Computed values

We ran PBEsol on SnSiO4 (space group C2) (remark: doubtful: it includes the strain energy of another functional's geometry) and found that its formation energy per atom is -2.04 eV atom⁻¹.

When ScAlSi2O7 (space group C2) is calculated with PBE, the formation energy per atom is -2.94 eV atom⁻¹.

We ran MACE-MPA-0 (machine-learned potential) on Ge$_{2}$InSbTe$_{5}$ (space group R3m, rhombohedral) (remark: doubtful: it includes the strain energy of another functional's geometry) and found that its formation energy per atom is -0.16 eV atom⁻¹.

We ran PBEsol on ordered Ga$_{0.25}$Al$_{0.75}$N (space group Cm, monoclinic) and found that its formation energy per atom is -1.29 eV atom⁻¹.

When Al3As2Sb (space group P3m1) is calculated with PBE+D3, the formation energy per atom is -0.34 eV atom⁻¹.

We ran RPBE on Ca$_{2}$HfMnBi$_{4}$ (space group P$\bar{4}$m2, tetragonal) and found that its formation energy per atom is -0.34 eV atom⁻¹.

We ran AM05 on HfNbRu$_{2}$Mo$_{4}$ (space group P4/mmm, tetragonal) (remark: doubtful: it includes the strain energy of another functional's geometry) and found that its formation energy per atom is 0.09 eV atom⁻¹.

We ran PBEsol on MnFeNi$_{2}$P$_{2}$ (space group Pmn2$_{1}$, orthorhombic) and found that its formation energy per atom is -0.59 eV atom⁻¹.

We ran rev-vdW-DF2 on B2NAs (space group C2/m) and found that its formation energy per atom is -0.12 eV atom⁻¹.

We ran r2SCAN on Sr$_{2}$RuBiO$_{6}$ (space group P4/mmm, tetragonal) (remark: doubtful: it includes the strain energy of another functional's geometry) and found that its formation energy per atom is -1.91 eV atom⁻¹.

In experiments on WSi2 (I4/mmm), the formation enthalpy is -91.8 kJ/mol, or -0.317 eV/atom. When hexagonal WSi$_{2}$ (space group P6$_{2}$22, hexagonal) is calculated with WC, the formation energy per atom is -0.34 eV atom⁻¹.

When Ba$_{2}$In$_{2}$O$_{5}$ (space group I4/mmm, tetragonal) is calculated with PBEsol, the formation energy per atom is -1.95 eV atom⁻¹.

When PbCdBr$_{4}$ (space group P2/m, monoclinic) is calculated with PBE (remark: doubtful: it includes the strain energy of another functional's geometry), the formation energy per atom is -0.98 eV atom⁻¹.

We ran SevenNet-l3i5 (machine-learned potential) on CaCu5-type LaCo$_{5}$ and found that its formation energy per atom is -0.07 eV atom⁻¹.

We ran AM05 on PbZnSSe (space group P4/mmm, tetragonal) and found that its formation energy per atom is -0.30 eV atom⁻¹.

When Na$_{2}$MgSe$_{2}$ (space group Ibam, orthorhombic) is calculated with PET-OMat-S+D3(BJ) (machine-learned potential), the formation energy per atom is -1.16 eV atom⁻¹.

We ran PBE on NaLiTaNbO6 (space group R3) (remark: doubtful: it includes the strain energy of another functional's geometry) and found that its formation energy per atom is -2.61 eV atom⁻¹.

When Zr$_{2}$CrFe$_{3}$ (space group Amm2, orthorhombic) is calculated with PBE, the formation energy per atom is -0.20 eV atom⁻¹.

We ran r2SCAN+D3(BJ) on TlGaPAs (space group I$\bar{4}$m2, tetragonal) (remark: doubtful: it includes the strain energy of another functional's geometry) and found that its formation energy per atom is -0.15 eV atom⁻¹.

We ran r2SCAN on ordered WS$_{0.75}$Se$_{1.25}$ (space group P3m1, trigonal) (P3m1 configuration, 10% heteroatomic pairs) (remark: doubtful: it includes the strain energy of another functional's geometry) and found that its formation energy per atom is -0.69 eV atom⁻¹.

We ran revTPSS on Ge$_{5}$Si$_{9}$ (space group Cm, monoclinic) (remark: doubtful: it includes the strain energy of another functional's geometry) and found that its formation energy per atom is 0.03 eV atom⁻¹.

When CuPt-ordered In$_{0.5}$Ga$_{0.5}$Sb (space group R3m, rhombohedral) is calculated with SCAN (remark: doubtful: it includes the strain energy of another functional's geometry), the formation energy per atom is -0.13 eV atom⁻¹.

We ran SevenNet-0 (machine-learned potential) on YSc$_{7}$N$_{8}$ (space group Cmmm, orthorhombic) and found that its formation energy per atom is -1.91 eV atom⁻¹.

When FeHfNb2O8 (space group P2) is calculated with PBE+U, the formation energy per atom is -3.05 eV atom⁻¹.

When MgCaCl$_{2}$Br$_{2}$ (space group Cm, monoclinic) is calculated with PBE+D3(BJ), the formation energy per atom is -2.12 eV atom⁻¹.

We ran PET-OMat-S (machine-learned potential) on Sn$_{3}$PtSe$_{8}$ (space group P$\bar{3}$m1, trigonal) (remark: doubtful: it includes the strain energy of another functional's geometry) and found that its formation energy per atom is -0.35 eV atom⁻¹.

We ran r2SCAN on Al$_{3}$PAs$_{2}$ (space group Imm2, orthorhombic) (remark: doubtful: it includes the strain energy of another functional's geometry) and found that its formation energy per atom is -0.67 eV atom⁻¹.

When CoIn$_{3}$ (space group P6$_{3}$/mmc, hexagonal) is calculated with r2SCAN, the formation energy per atom is 0.31 eV atom⁻¹.

We ran PBE on MgCdTe2 (space group P-4m2) and found that its formation energy per atom is -0.67 eV atom⁻¹.

When Ca$_{2}$HgH$_{6}$ (space group I4/mmm, tetragonal) is calculated with r2SCAN, the formation energy per atom is -0.22 eV atom⁻¹.

We ran revTPSS on Ir2CoAl (space group P3m1) (remark: doubtful: it includes the strain energy of another functional's geometry) and found that its formation energy per atom is -0.14 eV atom⁻¹.

We ran PET-OMAD-S (machine-learned potential) on a 2D slab of ordered Bi$_{2}$Se$_{1.5}$Te$_{1.5}$ and found that its formation energy per atom is -0.30 eV atom⁻¹.